Simulation summary

AlH → Al + H (gas phase) was studied in PBE0-D3(BJ)//ωB97X-D3(BJ) (remark: not checked against measurements), where its BDE(0 K) equals 2.88 eV.

the gas-phase dissociation Si(OH)2(OMe)2 → Si(OH)2(OMe) + OCH3 was studied in ωB97M-V//ωB97X-D3(BJ) (remark: not checked against measurements), where its BDE(0 K) equals 5.33 eV.

Within B2GP-PLYP-D3(BJ)//ωB97X-D3(BJ), cleavage of the Mg(NH2)–F bond in gas-phase MgF(NH2) (remark: not checked against measurements) is found to have a BDE(0 K) of 6.04 eV.

Within ωB97M-V//ωB97X-D3(BJ), the gas-phase dissociation AlMe2(NEtMe) → AlMe(NEtMe) + CH3 (remark: not checked against measurements) is found to have a BDE(0 K) of 3.70 eV.

the gas-phase dissociation FSO3H → OSFO2 + H (parent molecule: fluorosulfonic acid) was studied in ωB97M-V//ωB97X-D3(BJ) (remark: not checked against measurements), where its BDE(0 K) equals 4.69 eV.

cleavage of the CHF2CF2CHF–H bond in gas-phase CHF2CF2CH2F (parent molecule: 1,1,2,2,3-pentafluoropropane) was studied in r2SCAN-D4//ωB97X-D3(BJ) (remark: not checked against measurements), where its BDE(0 K) equals 4.04 eV.

the gas-phase dissociation GaCl(NMe3) → GaCl + NMe3 was studied in B2GP-PLYP-D3(BJ)//ωB97X-D3(BJ) (remark: not checked against measurements), where its BDE(0 K) equals 0.64 eV.

gas-phase Hf(NH2)2 fragmentation yielding Hf(NH2) and NH2 was studied in CCSD(T)//ωB97X-D3(BJ) (remark: not checked against measurements; the spin-orbit correction may lower a closed shell slightly too much), where its BDE(0 K) equals 4.47 eV.

Within PBE0-D3(BJ)//ωB97X-D3(BJ), the gas-phase dissociation Ru(allyl)(CO) → Ru(allyl) + CO (remark: not checked against measurements) is found to have a BDE(0 K) of 2.33 eV.

Within r2SCAN-D4//ωB97X-D3(BJ), the gas-phase dissociation RhH(chd) → RhH + chd (chd: 1,3-cyclohexadiene) (remark: not checked against measurements) is found to have a BDE(0 K) of 2.35 eV.

cleavage of the Si(NH2)2–Cl bond in gas-phase SiCl(NH2)2 was studied in B2GP-PLYP-D3(BJ)//ωB97X-D3(BJ) (remark: not checked against measurements), where its BDE(0 K) equals 2.75 eV.

Within CCSD(T)//ωB97X-D3(BJ), the gas-phase dissociation FSO3H → HOSFO + O (parent molecule: fluorosulfonic acid) (remark: not checked against measurements) is found to have a BDE(0 K) of 4.32 eV.

the gas-phase dissociation GeMe2Br → GeMe2 + Br was studied in ωB97M-V//ωB97X-D3(BJ) (remark: not checked against measurements; a structure keeps a stray imaginary mode), where its BDE(0 K) equals 2.45 eV.

Within B2GP-PLYP-D3(BJ)//ωB97X-D3(BJ), cleavage of the BF2–I bond in gas-phase BF2I (remark: not checked against measurements) is found to have a BDE(0 K) of 3.45 eV.

cleavage of the Mo(NH2)2–O bond in gas-phase MoO(NH2)2 was studied in B2GP-PLYP-D3(BJ)//ωB97X-D3(BJ) (remark: not checked against measurements; a ground state's spin is unsure), where its BDE(0 K) equals 6.81 eV.

Within CCSD(T)//ωB97X-D3(BJ), gas-phase SnH3(NCO) fragmentation yielding SnH3 and NCO (remark: not checked against measurements) is found to have a BDE(0 K) of 3.94 eV.

Within PBE0-D3(BJ)//ωB97X-D3(BJ), cleavage of the Sn(OH)2–H bond in gas-phase SnH(OH)2 (remark: not checked against measurements) is found to have a BDE(0 K) of 0.92 eV.

the gas-phase dissociation OsF2 → OsF + F was studied in PBE0-D3(BJ)//ωB97X-D3(BJ) (remark: not checked against measurements; includes a large, rough spin-orbit shift), where its BDE(0 K) equals 5.22 eV.

the gas-phase dissociation Zn(OtBu)2 → Zn(OtBu) + OtBu was studied in ωB97M-V//ωB97X-D3(BJ) (remark: not checked against measurements), where its BDE(0 K) equals 3.71 eV.

Within r2SCAN-D4//ωB97X-D3(BJ), the gas-phase dissociation BH2(NHMe) → BH2 + NHMe (remark: not checked against measurements) is found to have a BDE(0 K) of 5.55 eV.

the gas-phase dissociation InMe2(OiPr) → InMe(OiPr) + CH3 was studied in B2GP-PLYP-D3(BJ)//ωB97X-D3(BJ) (remark: not checked against measurements), where its BDE(0 K) equals 2.55 eV.

Within r2SCAN-D4//ωB97X-D3(BJ), gas-phase HfCl(NH2)3 fragmentation yielding HfCl(NH2)2 and NH2 (remark: not checked against measurements) is found to have a BDE(0 K) of 4.42 eV.

Within B2GP-PLYP-D3(BJ)//ωB97X-D3(BJ), the gas-phase dissociation TaCl(OMe) → TaCl + OCH3 (remark: not checked against measurements; a ground state's spin is unsure; spin-contaminated) is found to have a BDE(0 K) of 5.58 eV.

Within ωB97M-V//ωB97X-D3(BJ), cleavage of the MoCl3–Br bond in gas-phase MoCl3Br (remark: not checked against measurements) is found to have a BDE(0 K) of 2.61 eV.

gas-phase P(SH)3 fragmentation yielding P(SH)2 and SH was studied in B2GP-PLYP-D3(BJ)//ωB97X-D3(BJ) (remark: not checked against measurements), where its BDE(0 K) equals 2.53 eV.

the gas-phase dissociation BMe2(SiCl3) → BMe2 + SiCl3 was studied in r2SCAN-D4//ωB97X-D3(BJ) (remark: not checked against measurements), where its BDE(0 K) equals 3.51 eV.

Within CCSD(T)//ωB97X-D3(BJ), the gas-phase dissociation TiCl3(NHMe) → TiCl3 + NHMe (remark: not checked against measurements; some of this molecule's thresholds have a large triples correction) is found to have a BDE(0 K) of 3.50 eV.

Within ωB97M-V//ωB97X-D3(BJ), the gas-phase dissociation P(SiH3)2 → P(SiH3) + SiH3 (remark: not checked against measurements) is found to have a BDE(0 K) of 2.96 eV.

Within B2GP-PLYP-D3(BJ)//ωB97X-D3(BJ), gas-phase GeF(OH)2 fragmentation yielding GeF(OH) and OH (remark: not checked against measurements) is found to have a BDE(0 K) of 1.98 eV.

the gas-phase dissociation IrCp(NH3) → IrCp + NH3 was studied in ωB97M-V//ωB97X-D3(BJ) (remark: not checked against measurements), where its BDE(0 K) equals 1.58 eV.

Within PBE0-D3(BJ)//ωB97X-D3(BJ), cleavage of the ZrFCl–Cl bond in gas-phase ZrFCl2 (remark: not checked against measurements) is found to have a BDE(0 K) of 5.29 eV.

cleavage of the CH3CF2–H bond in gas-phase CH3CHF2 (parent molecule: 1,1-difluoroethane) was studied in r2SCAN-D4//ωB97X-D3(BJ) (remark: not checked against measurements), where its BDE(0 K) equals 4.02 eV.